First-principles data

Within rVV10, Zn2SiGeSe6 (R3) (+0.75% uniaxial strain along [0001]) is found to have an energy relative to the unstrained structure of 0.141 meV/atom and an applied uniaxial stress (σ > 0 for tension) of 0.260 GPa.
ordered InAs₀.₄Sb₀.₆ (Imm2, #44) ((001) plane strained biaxially by -3%) was studied in DFT-r2SCAN, where its energy relative to the unstrained structure equals 13.15 meV/atom and its direction-averaged in-plane stress σip (positive for tension) equals -2.242 GPa.
Within DFT-PBEsol, magnesium germanium nitride (R3m, #160) ((101̄0) in-plane biaxial strain of +3%, no out-of-plane cell relaxation) is found to have an energy relative to the unstrained structure of 20.53 meV/atom and a direction-averaged in-plane stress σip (positive for tension) of 8.553 GPa.
GaBP₂ (R3m, #160) ((101̄0) in-plane biaxial strain of +1.5%, no out-of-plane cell relaxation) was studied in DFT-r2SCAN, where its energy relative to the unstrained structure equals 6.501 meV/atom and its direction-averaged in-plane stress σip (positive for tension) equals 4.270 GPa.
Within MACE-MPA-0 (machine-learned potential), Ti2N (P-3m1) (+2.4% shear strain between [11-20] and [1-100]) is found to have an energy relative to the unstrained structure of 3.014 meV/atom and a τ_shear of 3.237 GPa.
Within DFT-r2SCAN, ordered TiPtGe₀.₅Si₀.₅ (P4̄m2, #115) ((001) in-plane biaxial strain of +2.4%, no out-of-plane cell relaxation) is found to have an energy relative to the unstrained structure of 21.57 meV/atom and a direction-averaged in-plane stress σip (positive for tension) of 8.112 GPa.
NiSi (Pmmn) (+1.5% shear strain between [010] and [100]) was studied in PET-MAD-S 1.6 (machine-learned potential), where its energy relative to the unstrained structure equals 0.783 meV/atom and its τ_shear equals 1.495 GPa.
PbSi₄C (Imm2, #44) (uniaxial ε_[010] = -3.6%, ε⊥ = 0) was studied in DFT-HSE06 (remark: doubtful), where its energy relative to the unstrained structure equals 13.74 meV/atom.
ThCdNAs (R3̄m, #166) (uniaxial [112̄0] strain of +1.5%) was studied in r2SCAN+rVV10, where its energy relative to the unstrained structure equals 1.816 meV/atom and its applied uniaxial stress (σ > 0 for tension) equals 1.873 GPa.
In₃Al₃Sb₂As₄ (P3m1, #156) ((112̄0) plane strained biaxially by -3%) was studied in DFT-r2SCAN, where its energy relative to the unstrained structure equals 19.32 meV/atom and its direction-averaged in-plane stress σip (positive for tension) equals -3.764 GPa.
Within DFT (LDA), cubic titanium disulfide ((110) plane strained biaxially by -0.75%) is found to have an energy relative to the unstrained structure of 0.883 meV/atom and a direction-averaged in-plane stress σip (positive for tension) of -0.957 GPa.
TiSi₄C₅ (I4̄, #82) ((001) plane strained biaxially by +1.2%) was studied in MS0, where its energy relative to the unstrained structure equals 3.369 meV/atom and its direction-averaged in-plane stress σip (positive for tension) equals 4.102 GPa.
Within DFT-r2SCAN, CuAgZnSiSTe₃ (P1, #1) ((001) plane strained biaxially by -1.6%) is found to have an energy relative to the unstrained structure of 2.689 meV/atom and a direction-averaged in-plane stress σip (positive for tension) of -1.059 GPa.
Cs₄RbCuO₂Te (P4/mmm, #123) (shear strain of +1.12% between the [110] and [001] directions) was studied in SevenNet-0 (machine-learned potential), where its energy relative to the unstrained structure equals 0.032 meV/atom and its τ_shear equals 0.026 GPa.
Cu2Sb-type manganese aluminum germanide (P4/nmm, #129) ((110) plane strained biaxially by -2%) was studied in DFT-HSE06 (remark: doubtful), where its energy relative to the unstrained structure equals 7.040 meV/atom and its direction-averaged in-plane stress σip (positive for tension) equals -3.643 GPa.
Within DFT-r2SCAN, Sr₆Ca₂N₄Se (R3m, #160) ((0001) plane strained biaxially by +1.6%) is found to have an energy relative to the unstrained structure of 3.199 meV/atom and a direction-averaged in-plane stress σip (positive for tension) of 1.165 GPa.
Within PET-MAD-S 1.6 (machine-learned potential), ordered Ga₀.₂₅Al₀.₇₅N (C2/m, #12) ((001) plane strained biaxially by -1.5%) is found to have an energy relative to the unstrained structure of 6.363 meV/atom and a direction-averaged in-plane stress σip (positive for tension) of -8.252 GPa.
Within revTPSS, GeSi₂ (Imma, #74) (uniaxial ε_[010] = +1%, ε⊥ = 0) is found to have an energy relative to the unstrained structure of 1.078 meV/atom and an applied uniaxial stress (σ > 0 for tension) of 1.665 GPa.
ordered Al₀.₅In₀.₅N (P4̄m2, #115) (uniaxial [100] strain of +3%) was studied in PET-OMat-S (machine-learned potential), where its energy relative to the unstrained structure equals 7.772 meV/atom and its applied uniaxial stress (σ > 0 for tension) equals 6.228 GPa.
Within GFN1-xTB (tight binding), zinc blende aluminum arsenide ((111) plane strained biaxially by -0.5%) is found to have an energy relative to the unstrained structure of 0.445 meV/atom and a direction-averaged in-plane stress σip (positive for tension) of -0.658 GPa.
ordered CdSnAs₀.₅Sb₁.₅ (C2, #5) (uniaxial [100] strain of +3%) was studied in DFT-HSE06, where its energy relative to the unstrained structure equals 5.149 meV/atom and its applied uniaxial stress (σ > 0 for tension) equals 1.611 GPa.
Within DFT-PBEsol, chalcopyrite CuInS2 (I-42d) (-1.5% biaxial strain in the (001) plane) is found to have an energy relative to the unstrained structure of 2.154 meV/atom and a direction-averaged in-plane stress σip (positive for tension) of -1.126 GPa.
zinc blende gallium antimonide (F4̄3m, #216) (shear strain of +2.4% between the [001] and [110] directions) was studied in rev-vdW-DF2, where its energy relative to the unstrained structure equals 1.861 meV/atom and its τ_shear equals 0.808 GPa.
Within CHGNet 0.3.0 (machine-learned potential), platinum(II) sulfide (P4₂/mmc, #131) (uniaxial [100] strain of -1%) is found to have an energy relative to the unstrained structure of 0.136 meV/atom and an applied uniaxial stress (σ > 0 for tension) of -0.176 GPa.